Calculations on a neutral Mg-site vacancy (V_Mg) in SnLaMg in #194 (relative to the pure elements, supercell of 36 atoms) with PET-OMAD-S (machine-learned potential) (remark: doubtful: it relaxed to a cell whose proportions differ from the given one's by over 8%) yield a formation energy of 0.23 eV.

With HSEsol, we obtain for a neutral Fe-site vacancy (V_Fe) in CoFeSi in #189 (27-site supercell) a density of states within about 0.4 eV of the Fermi level of 0.240 states/eV per atom, a spin polarisation near the Fermi level of -8.44 %, a net spin moment of the cell of 29.03 μB and a largest spin moment on one atom of 3.072 μB.

With hybrid DFT (HSE06), we obtain for the Ir5Ta (100) surface in #65 (3.9-Å-thick slab) a work function of 5.09 eV.

With HSE12s, we obtain for NiPtGe in #129 a density of states within about 0.4 eV of the Fermi level of 0.126 states/eV per atom.

With B3PW91, we obtain for NaHCN2 in #57 a theoretical widest gap near the Fermi level of 5.968 eV and a theoretical gap between filled and empty levels of 5.968 eV.

Calculations on ordered Sn0.4Ge0.6S0.2Te0.8 in #8 with DFT (LDA) yield a formation energy of -0.18 eV/atom.

Calculations on a 2D form of FeNbSe2 in #14 (1-layer) with MACE-MPA-0 (machine-learned potential) (remark: doubtful: it includes the strain energy of another functional's geometry) yield a formation energy of -0.51 eV/atom.

Calculations on Co2Al2Si in P-3m1 with mBEEF yield a density of states within about 0.4 eV of the Fermi level of 0.570 states/eV per atom.

With DFT (PBEsol), we obtain for ordered In0.2Al0.8P0.2Sb0.8 in #82 an electron effective mass of 0.31 m_e.

With hybrid DFT (HSE06), we obtain for the Au4GeBi2 (010) surface in #11 (9.2-Å-thick slab) a density of states within about 0.2 eV of the Fermi level of 0.311 states/eV per atom.

With DFT (PBEsol), we obtain for Pd7ZnSb2As2 in I4/mmm a formation energy of -0.34 eV/atom.

With r²SCAN+D3(BJ), we obtain for SiBiTe3 in #162 a formation energy of -0.22 eV/atom.

Calculations on a neutral Cu-site vacancy (V_Cu) (next to 6 In and 3 Sc) in InCuSc in #157 (relative to the pure elements, supercell of 27 atoms) with r²SCAN+SOC yield a formation energy of 0.35 eV.

With hybrid DFT (HSE06), we obtain for a (11-20)-oriented film of Zr4GeC2As (~8 Å thick) a work function of 3.47 eV.

With DFT (r2SCAN), we obtain for neutral Pd on the Ca site (Pd_Ca) in PdPt3Ca2Si4 in #21 (relative to the pure elements, supercell of 30 atoms) (remark: doubtful) a formation energy of 2.78 eV.

With DFT (PBEsol), we obtain for the RhFe2Cr (100) surface in #139 (7.2-Å-thick slab) (remark: doubtful) a mean distance to the nearest neighbour of 2.447 Å, a distance between the film's outermost nuclei of 5.516 Å and a shortest distance between two atoms of 2.388 Å.

With DFT (PBEsol), we obtain for the (11-20) surface of Ti2CoAl in R3m (8.5 Å film) a magnetic moment of 0.07 μB/atom.

Calculations on a (100)-oriented film of CrP2 (~7 Å thick) with hybrid DFT (HSE06) yield a density of states within about 0.2 eV of the Fermi level of 0.194 states/eV per atom.

With DFT (r2SCAN), we obtain for NiPtC6N6 in #225 a lattice constant a of 10.40 Å.

Calculations on a neutral P vacancy (site 5 of 5) in In7P5Sb2 in R3m (42-atom cell, from the pure elements) with DFT (LDA) (remark: doubtful: it includes the strain energy of another functional's geometry) yield a formation energy of 2.06 eV.

Calculations on ordered PbSnSe0.5S1.5 in #65 with hybrid DFT (HSE06) yield a volume of 26.2 Å³/atom.

With DFT (PBEsol), we obtain for GaRhCaSr in #160 a lowest optical phonon at the zone centre (negative if imaginary) of 81.39 cm⁻¹.

With HSE12s, we obtain for ordered CdS0.2Se0.6Te0.2 in #160 a theoretical band gap of 0.85 eV.

With DFT (PBEsol), we obtain for Ga2Rh2RuMn in #8 a density of states within about 0.4 eV of the Fermi level of 0.507 states/eV per atom, a spin polarisation near the Fermi level of 47.08 %, a largest spin moment on one atom of 3.275 μB and an energy of mixing from MnRh3Ga2 and MnRu3Ga2 in the Cmmm structure of -1.057 meV/atom.